cubic GaAs, Sn$_{\mathrm{Ga}}$-O$_{\mathrm{As}}$ complex, charge +1, spin 1/2, about C3v symmetry, nucleus: As with 4 Ga at 2.45 to 2.46 Å, 6.26 Å from the atom with the most spin, mean of 3 alike
functional: HSE
remark: this charge is never the stable one; the isotropic part lacks core polarization; in a test radical the isotropic part was over 25% off the all-electron value
⁷⁵As hyperfine principal component A$_1$ (ordered by increasing magnitude): 14.2 MHz
intermediate-magnitude principal value of the ⁷⁵As hyperfine tensor: 15.2 MHz
arsenic-75 hyperfine tensor eigenvalue with the largest absolute value: 37.9 MHz

diamond-cubic Ge, V$_{\mathrm{Ge}}$-As$_{\mathrm{Ge}}$ complex, at the measured lattice, charge -2, spin 1/2, about Cs symmetry, nucleus: As with 3 Ge at 2.47 to 2.48 Å, part of the defect, 3.52 Å from the atom with the most spin
functional: HSE
remark: probably depends on the cell's size; sensitive to the k-mesh; the isotropic part lacks core polarization; in a test radical the isotropic part was over 25% off the all-electron value
⁷⁵As hyperfine principal component A$_1$ (ordered by increasing magnitude): -10.3 MHz
intermediate-magnitude principal value of the ⁷⁵As hyperfine tensor: -11.4 MHz
arsenic-75 hyperfine tensor eigenvalue with the largest absolute value: -11.8 MHz